Au1 Ta5 (Cmmm, no. 65) was studied in r²SCAN, where its principal component of the electric field gradient at the gold site equals -4.70 ×10²¹ V/m², its Au-site field-gradient asymmetry parameter equals 0.80, its Au NQCC (absolute value) equals 62.1 MHz and its highest Au NQR frequency equals 34.2 MHz.